## Al on the Sc site at the Σ11 (113)[1-10] symmetric tilt grain boundary in L1_2 Al3Sc, a single antisite in a boundary cell of area 1.11 nm²
DFT-PBEsol results
remark: not checked against measurements
Rice-Wang change in the work of separation per antisite atom (negative if embrittling) (antisite atom at its most stable site on either fracture surface): -0.25 eV

## Σ51 (551)[1-10] symmetric tilt grain boundary in rock-salt HfN
DFT-r2SCAN results
remark: not checked against measurements
work of cleaving the perfect crystal on the boundary's planes: 5.19 J/m²

## H-Si(110) surface with each top Si atom singly terminated, etch step (*Si)(*SiH)2SiCl + HCl(g) → (*SiH)2SiCl2 + *SiH (HCl breaking the Si-Si back bond), 1.25 nm² surface cell
HSE06-D3(BJ)//r2SCAN+rVV10 results
remark: not checked against measurements
adsorption energy before reaction (negative if bound): -0.20 eV
reaction energy (from the separated reactants to the product): -0.36 eV

## the gas-phase dissociative ionization e⁻ + SiH(NMe2)3 → Si(NMe2)3 + H⁺ + 2 e⁻
PBE0-D3(BJ)//ωB97X-D3(BJ) results
remark: not checked against measurements
thermochemical threshold energy at 0 K: 17.42 eV

## interstitial H in amorphous In-Zn oxide (In:Zn = 5:1), charge +1, as a hydroxyl whose O is bonded to In at 2.26 Å, In at 2.26 Å, In at 2.30 Å, with the next O 1.59 Å from H
DFT-r2SCAN results
remark: a learned potential made the glass; this method's wavenumbers just missed their lab check
harmonic O-H stretch wavenumber: 2657 cm-1
O-H bond length: 1.020 Å
Bader charge of H: 0.61 e

## BaRu2Ge2 (Fddd), r2SCAN-optimized geometry with lattice parameters a < b < c
PBEsol + Boltzmann transport with a constant mean free path results
remark: the same calculation in r2SCAN missed its lab check; the mean Hall coefficient's sign depends on the scattering that is assumed; so anisotropic that a polycrystal's value can lie far from the mean
ordinary weak-field Hall coefficient at 295 K (negative if electron-like) (field along a): 31.7 ×10⁻¹⁰ m³/C
ordinary weak-field Hall coefficient at 295 K (negative if electron-like) (field along b): -8.76 ×10⁻¹⁰ m³/C
ordinary weak-field Hall coefficient at 295 K (negative if electron-like) (field along c): -6.08 ×10⁻¹⁰ m³/C
ordinary weak-field Hall coefficient at 295 K (negative if electron-like) (averaged over directions): 5.61 ×10⁻¹⁰ m³/C

## interstitial H in amorphous In-Ga-Zn oxide (In:Ga:Zn = 1:3:2)
HSE06 (relaxed in HSE06) results
remark: a learned potential made the glass; probably too shallow; leaves out levels buried in the valence band
standard deviation over sites of the filled Kohn-Sham level of H (charge -1): 0.17 eV

## interstitial H in amorphous In-Zn oxide (In:Zn = 1:2), 156-atom sample no. 6
HISS results
remark: a learned potential made the glass; the activation energy is too high, to judge by measurements; the highest saddle's energy is only estimated
long-range migration barrier from the deepest site (charge +1): 1.40 eV

## α-cristobalite SiO2(101) surface with 4.9 single silanol groups per nm², band of the Si-O stretch of O bonded to Hf and Si (mixed with the Hf-O stretch of O bonded to Hf and Si; one mode per cell) at the reacting site after the step Hf-O-H* + HfCl4 → Hf-O-HfCl3* + HCl (earlier: HfCl4 binds at O-H and loses Cl as HCl, then H2O replaces the grafted group's Cl with OH, releasing HCl (three times)), cell area 1.6 nm²
DFT-PBEsol results
remark: not checked against measurements; the product may have lower forms
infrared intensity (per cell, field normal to the surface): 180 km/mol

## aqueous cleavage of the Si-Si bond of Si(BH3⁻)(SiH3)(OH)-SiH3 (a cluster model of silicon with boron) by HF2⁻, 3 additional explicit water molecules, 1 M etchant, direct pathway without adduct formation
ωB97M-V/SMD//B3LYP-D4 results
remark: this method missed its lab check; continuum solvation is poor at so high a charge
Gibbs energy of the reactant complex relative to the separated reactants (25 °C): 22.3 kJ/mol
Gibbs energy of the first transition state relative to the separated reactants (Si-F forms and Si-Si breaks, 25 °C): 83.7 kJ/mol
Gibbs energy of the intermediate relative to the separated reactants (with the bond broken and a new group on the center, 25 °C): 56.9 kJ/mol
Gibbs energy of the second transition state relative to the separated reactants (3 H transfers, 25 °C): 62.3 kJ/mol
Gibbs energy of the product complex relative to the separated reactants (25 °C): -77.6 kJ/mol

## InGaZnO4 (amorphous, quench rate = 270 K/ps), Zn atom (with a share of the trapped electrons; neighbours O at 1.97, 2.26, 2.29 and 2.47 Å; nearest metal In at 2.60 Å; 1.82 Å from the defect) at an O vacancy (charge 0; the missing O was bonded to 2 In, 1 Ga and 1 Zn; nearest metals Zn at 1.8 Å, In at 1.9 Å, In at 2.7 Å, Ga at 3.3 Å and Ga at 3.5 Å)
DFT-r2SCAN results
remark: not checked against measurements; a learned potential made the glass; includes a lasting rearrangement of the glass; with the core hole its sign may differ
initial-state Zn 1s binding-energy shift (relative to its element's mean in the defect-free film): 0.87 eV
initial-state Zn 1s binding-energy shift (relative to the same atom without the defect): 0.46 eV

## 6.25 cat.% La + 6.25 cat.% Al co-doped tetragonal HfO2 (P42/nmc) with compensating O vacancies on 3.12% of O sites, 0 GPa, Hf28La2Al2O62 quasirandom supercell, single configuration
r2SCAN+rVV10 results
remark: the tetragonal cell is distorted, and is tetragonal only on average
density: 9.870 g/cm³
effective polar phonon frequency: 269 cm-1

## Ti(0001) with 0.8 F per nm² on its terrace, etch step *TiF + *F → TiF2(g) (the Ti is an adatom, and takes F from the terrace), 1.19 nm² cell
r2SCAN+rVV10 results
remark: r2SCAN+rVV10's magnetism here may be an artefact
zero-point correction to the activation barrier: -0.02 eV

## cubic gallium arsenide, Hf atom occupying a Ga lattice site, spin state with total moment 0 μB for defect charge +1 and 1 μB for defect charge 0
DFT-HSE06 results
remark: such barriers missed their lab check, and real ones can be far lower
classical capture barrier from the configuration-coordinate curves (electron capture at charge +1): 0.00 eV
Marcus capture barrier (electron capture at charge +1): 0.00 eV

## monoclinic zirconia, defect pair of a N atom occupying an O lattice site and a Cl atom occupying an O lattice site, charge 0, on the O site with 3 Zr at 2.05 to 2.16 Å and the O site with 4 Zr at 2.15 to 2.27 Å, atom: N with 4 Zr at 2.12 to 2.21 Å and 4 O at 2.56 to 2.72 Å, part of the defect
r2SCAN ΔSCF results
remark: such values missed their lab check
core-level N 1s binding-energy shift (relative to N on O's site at charge -1): 0.25 eV
initial-state part of the N 1s shift (relative to N on O's site at charge -1): 0.27 eV
final-state (screening) part of the N 1s shift (relative to N on O's site at charge -1): -0.02 eV

## ionizing collision of an electron with a free AsOI molecule producing AsI + O⁺ + 2e
ωB97M-V//ωB97X-D3(BJ) results
remark: not checked against measurements
thermochemical threshold energy at 0 K: 18.70 eV

## amorphous TiO2 with 4.1 OH per nm², reaction [C4H10O3P]H* + HfCl4 → [C4H10O3P]HfCl3* + HCl at a full inhibitor layer of butylphosphonic acid (bound by BuPO3H2 + OH* → PC4H10O3* + H2O; 3.4 per nm²), 1.46 nm² cell
r2SCAN+rVV10 results
remark: not checked against measurements; an unconfirmed saddle; one patch of a glass that a learned potential made
transition-state energy (relative to the separated reactants): -0.74 eV
activation barrier (from the adsorbed state): 0.87 eV

## Al(C2H5)3F dissociation into Al(C2H5)2F and C2H5 on the Al-terminated (110) surface of γ-TiAl
rev-vdW-DF2 results
remark: this method puts whole depositions too far uphill
reaction energy (each species adsorbed separately): -0.31 eV

## amorphous GaZnO_x (Ga/Zn = 1/2), Zn atom (neighbours O at 1.91, 1.99, 1.99 and 2.03 Å; nearest metal Zn at 2.78 Å; 2.46 Å from the defect) at interstitial H (charge +1; as a hydroxyl; nearest metals Zn at 2.5 Å, Zn at 2.5 Å, Zn at 2.5 Å, Zn at 2.9 Å and Ga at 2.9 Å)
DFT-r2SCAN results
remark: not checked against measurements; a learned potential made the glass; without the cell's charged background, about 0.2 eV higher per unit of positive charge; with the core hole its sign may differ
initial-state Zn 1s binding-energy shift (relative to its element's mean in the defect-free film): 0.75 eV
initial-state Zn 1s binding-energy shift (relative to the same atom without the defect): 0.38 eV

## dissociation of adsorbed CHOH into adsorbed HCO and H on the Al/Ir-terminated IrAl(110) surface
optB88-vdW//rev-vdW-DF2 results
remark: not checked against measurements
reaction energy (each species adsorbed separately): -0.68 eV

## an isolated pair of neutral S and Tc atoms, lowest electronic state found, relative to the separate atoms
scalar-relativistic Hartree-Fock results
remark: not checked against measurements
interaction energy (1.2 Å apart): 45.48 eV
interaction energy (1.3 Å apart): 28.93 eV
interaction energy (1.4 Å apart): 18.14 eV
interaction energy (1.5 Å apart): 11.01 eV
interaction energy (1.6 Å apart): 6.226 eV
interaction energy (1.8 Å apart): 0.906 eV

## bare Ir(111) slab, O atom (bonded to 2 O, and to Ir of the surface) of intact adsorbed O3, areal coverage of 0.98 per square nanometer
RPBE ΔSCF on r2SCAN+rVV10 geometries results
remark: at best metastable, as a reacted form is lower
core-level O 1s binding energy (from the Fermi level, calibrated to one measured line): 532.80 eV

## MoO2Br2···cyclo[OSiH2OSiH2] reactant complex leading to MoO2(OSiH2OSiH2Br)Br in the gas phase, singlet; second reactant: a molecular model of a siloxane ring of two Si; surface modeled: silica
ωB97X-D3(BJ) results
Si-Br distance (bond that the reaction forms): 3.04 Å
Si-Br Mayer bond order (bond that the reaction forms): 0.15

## dissociation of adsorbed SiI3OC(CH3)(CHC(CH3)(O)) into adsorbed acetylacetonate (acac) and adsorbed SiI3 on the Ni/Si-terminated (111) surface of NiSi, acac: acetylacetonate
r2SCAN+rVV10//rev-vdW-DF2 results
remark: the same calculation in rev-vdW-DF2 missed its lab check; a lower, chelated state may have been missed; only an estimate, as no saddle converged
activation barrier from the adsorbed reactant: 0.77 eV

## wurtzite AlN doped with 41.7% Er on the cation sites, 0 GPa, Al28Er20N48 quasirandom supercell, single configuration
DFT-HSE06 results
remark: this method missed its lab check; 4f levels left out
calculated band gap (counting any defect levels): 3.71 eV

## carbon (C) (Fd-3m), Pt at an interstitial site
DD-RSH-CAM results
remark: a lower state may be missing; this method missed its lab check
highest stable charge: 2 e
lowest stable charge: -2 e

## amorphous In-Ga-Zn-O (In:Ga:Zn = 4:2:3), O atom (bonded to 1 In, 1 Ga and 2 Zn; 3.56 Å from the defect) at interstitial H (charge -1; as a hydroxyl; nearest metals Ga at 2.4 Å, Zn at 2.6 Å, Zn at 2.8 Å, In at 2.9 Å and Ga at 3.0 Å)
LAK on r2SCAN geometries results
remark: such values missed their lab check; a learned potential made the glass; metals trap two of the electrons, and in HSE06 such forms are almost never as stable as charge +1
quadrupole coupling C_Q of ¹⁷O: 3.17 MHz

## hydrogenated amorphous SiC with 42 atomic percent hydrogen (simulated as Si40C44H60), reaction Si-H + HF → Si-F + H2 of one molecule with one Si-H bond, at one 1.49 Å bond picked for a low transition state, with the attacked Si bonded to H at 1.49, C at 1.85, C at 1.93 and C at 1.97 Å, and the leaving H to 1 Si, with the molecule beside it, before it reacts
r2SCAN+rVV10 results
remark: the glass is a bond-switching model
Bader charge of the attacked Si: 2.67 e
Bader charge of the leaving H: -0.68 e
Bader charge of the molecule's F: -0.79 e
Bader charge of the transferred H: 0.72 e

## α-germanium selenide (Pnma), Ta atom occupying a Ge lattice site
DD-RSH-CAM results
remark: spin-orbit coupling matters here, and is left out; less sure for a partly filled d or f shell
transition level above valence band (0/-1): 1.04 eV
transition level below conduction band (0/-1): 0.26 eV

## bare Cu(100), surface Cu atom (bonded to 8 Cu, and to C of the adsorbate; 0.1 Å above the adsorbate-free surface's top heavy atom) beside intact adsorbed pyridine, coverage 0.99 per nm²
r2SCAN ΔSCF on r2SCAN+rVV10 geometries results
remark: its lab check passed, but had no case like this
core-level Cu 2p3/2 binding energy (from the Fermi level, calibrated to one measured line): 932.79 eV
core-level Cu 2p3/2 binding-energy shift (relative to the substrate's own line): -0.02 eV
initial-state part of the Cu 2p3/2 shift (relative to the substrate's own line): -0.15 eV
final-state (screening) part of the Cu 2p3/2 shift (relative to the substrate's own line): 0.13 eV

## gamma-InSe (R3m), interstitial Ta, with the pure elements as reservoirs
rev-vdW-DF2 with HSE06 band edges results
remark: a lower state may be missing; not checked against measurements
formation energy with Fermi level in mid gap: 2.99 eV
most stable charge with Fermi level in mid gap: 1 e

## Hf0.5Zr0.5O2 (polar orthorhombic, No. 29) doped with Gd on 6.25% of cation sites and F on 3.12% of anion sites, stress-free, one SQS (Hf15Zr15Gd2O62F2), homogeneous switching, polar layers become spacers and spacers become polar
HSE06 on r2SCAN+rVV10 geometries results
remark: not checked against measurements
switching barrier: 67.9 meV per formula unit